First-principles data

With ωB97X-D3(BJ), we obtain for Ir(acac)(CO)$_2$ + NH$_3$ → IrH(acac)(NH$_2$)(CO)$_2$ (gas-phase oxidative addition) (acac: acetylacetonate) a ΔS‡(298 K, 1 bar) relative to separated reactants on the singlet surface of -117.4 J/(mol K) and a zero-point energy correction to the activation enthalpy from separated reactants (singlet pathway) of -7.5 kJ/mol.
Calculations on the gas-phase abstraction SiHCl3 + NH2 → SiCl3 + NH3 with ωB97X-D3(BJ) yield an entropy of the doublet transition state relative to the separated reactants at 298 K and 1 bar of -121.7 J/(mol K) and a zero-point vibrational energy contribution to the enthalpy of activation from separated reactants along the doublet path of 1.2 kJ/mol.
With ωB97X-D3(BJ), we obtain for the gas-phase ligand exchange SiHCl3 + Al(C2H5)3 → SiCl3CH2CH3 + AlH(C2H5)2 a ΔS‡(298 K, 1 bar) relative to separated reactants on the singlet surface of -205.4 J/(mol K) and a zero-point energy correction to the activation enthalpy from separated reactants (singlet pathway) of 10.9 kJ/mol.
Calculations on the gas-phase ligand-exchange reaction MoO$_2$Cl$_2$ + Si$_2$H$_6$ → MoH(O)$_2$Cl + SiH$_3$SiH$_2$Cl with ωB97X-D3(BJ) yield a ΔS‡(298 K, 1 bar) relative to separated reactants on the singlet surface of -156.8 J/(mol K) and a zero-point energy correction to the activation enthalpy from separated reactants (singlet pathway) of 4.0 kJ/mol.
Calculations on the gas-phase ligand exchange Pt(MeCp)(CH3)3 + Si2H6 → PtH(MeCp)(CH3)2 + CH3SiH2SiH3 with ωB97X-D3(BJ) yield a ΔS‡(298 K, 1 bar) relative to separated reactants on the singlet surface of -187.4 J/(mol K) and a zero-point energy correction to the activation enthalpy from separated reactants (singlet pathway) of 5.3 kJ/mol.
With ωB97X-D3(BJ), we obtain for the gas-phase reaction HF + cyclo[OSiH2OSiH2OSiH2] → HOSiH2OSiH2OSiH2F (second reactant: a molecular model of a siloxane ring of three Si; surface modeled: silica) a ΔS‡(298 K, 1 bar) relative to separated reactants on the singlet surface of -128.0 J/(mol K) and a zero-point energy correction to the activation enthalpy from separated reactants (singlet pathway) of 2.2 kJ/mol.
Calculations on the gas-phase reaction MoOF4 + SiF(OSiH3)3 → Mo(OSi(OSiH3)3)F5 (second reactant: a molecular model of a fluoride; surface modeled: silica) with ωB97X-D3(BJ) (ωB97X-V for some structures) yield a ΔS‡(298 K, 1 bar) relative to separated reactants on the singlet surface of -194.9 J/(mol K) and a zero-point energy correction to the activation enthalpy from separated reactants (singlet pathway) of 2.4 kJ/mol.
Calculations on WO$_2$Cl$_2$ + SiH$_4$ → WO(SiH$_3$)(OH)Cl$_2$ (addition, gas phase) with ωB97X-D3(BJ) yield a ΔS‡(298 K, 1 bar) relative to separated reactants on the singlet surface of -140.0 J/(mol K) and a zero-point energy correction to the activation enthalpy from separated reactants (singlet pathway) of 0.4 kJ/mol.
Calculations on the gas-phase silylation Rh(CH2CHCH2)3 + SiHCl3 → Rh(CH2CHCH2)2(SiCl3) + CH3CHCH2 with ωB97X-D3(BJ) yield a ΔS‡(298 K, 1 bar) relative to separated reactants on the singlet surface of -174.5 J/(mol K) and a zero-point energy correction to the activation enthalpy from separated reactants (singlet pathway) of -0.3 kJ/mol.
Calculations on the reaction WCl$_5$(g) + SiH$_3$N(CH$_3$)$_2$(g) → W(N(CH$_3$)$_2$)Cl$_4$(g) + SiH$_3$Cl(g) (ligand exchange) with ωB97X-D3(BJ) yield an entropy of the doublet transition state relative to the separated reactants at 298 K and 1 bar of -209.6 J/(mol K) and a zero-point vibrational energy contribution to the enthalpy of activation from separated reactants along the doublet path of 10.9 kJ/mol.
Calculations on the gas-phase ligand exchange WH2Cp2 + Al(CH3)2Cl → WHCp2Cl + AlH(CH3)2 with ωB97X-D3(BJ) yield a ΔS‡(298 K, 1 bar) relative to separated reactants on the singlet surface of -188.2 J/(mol K) and a zero-point energy correction to the activation enthalpy from separated reactants (singlet pathway) of 0.7 kJ/mol.
Calculations on the gas-phase reaction WCl5 + cyclo[CH2SiH2CH2SiH2] → W(CH2SiH2CH2SiH2Cl)Cl4 (second reactant: a molecular model of a carbosilane ring of two Si; surface modeled: a low-k organosilicate) with ωB97X-D3(BJ) (ωB97X-V for some structures) yield an entropy of the doublet transition state relative to the separated reactants at 298 K and 1 bar of -177.8 J/(mol K) and a zero-point vibrational energy contribution to the enthalpy of activation from separated reactants along the doublet path of 3.8 kJ/mol.
Calculations on the gas-phase oxidative addition RhCl(CO)2 + H2O → RhH(OH)Cl(CO)2 with ωB97X-D3(BJ) yield a ΔS‡(298 K, 1 bar) relative to separated reactants on the singlet surface of -154.0 J/(mol K) and a zero-point energy correction to the activation enthalpy from separated reactants (singlet pathway) of -0.4 kJ/mol.
With ωB97X-D3(BJ), we obtain for the gas-phase ligand-exchange reaction MoO$_2$Br$_2$ + SiH$_2$Cl$_2$ → MoO$_2$BrCl + SiH$_2$BrCl a ΔS‡(298 K, 1 bar) relative to separated reactants on the singlet surface of -175.6 J/(mol K) and a zero-point energy correction to the activation enthalpy from separated reactants (singlet pathway) of 2.7 kJ/mol.
With ωB97X-D3(BJ), we obtain for the gas-phase silylation reaction Ta(CH$_3$)$_3$Cl$_2$ + Si$_2$H$_6$ → Ta(SiH$_3$)(CH$_3$)$_3$Cl + SiH$_3$Cl a ΔS‡(298 K, 1 bar) relative to separated reactants on the singlet surface of -198.9 J/(mol K) and a zero-point energy correction to the activation enthalpy from separated reactants (singlet pathway) of 17.2 kJ/mol.
Calculations on the gas-phase silylation Rh(CH2CHCHCH2)Cp + SiH4 → Rh(CH2CHCHCH2)(SiH3) + CpH with ωB97X-D3(BJ) yield a ΔS‡(298 K, 1 bar) relative to separated reactants on the singlet surface of -137.6 J/(mol K) and a zero-point energy correction to the activation enthalpy from separated reactants (singlet pathway) of -1.5 kJ/mol.